Computed values

Formula & Case & Functional & Remark & ¹¹⁵In NMR quadrupolar coupling parameter C_Q [MHz] & Electric-field-gradient (EFG) asymmetry η \\
\hline
a-InGaZnO$_{4}$ (low density, 4.75 g/cc) & In atom (bonded to 5 O; 3.55 Å from the defect) at an O vacancy (charge 0; the missing O was bonded to 2 In, 1 Ga and 1 Zn; nearest metals Zn at 1.8 Å, Ga at 1.9 Å, In at 2.6 Å, In at 2.6 Å and Ga at 3.3 Å) & r2SCAN & such values missed their lab check, which had only other elements; a learned potential made the glass & 97 & 0.69 \\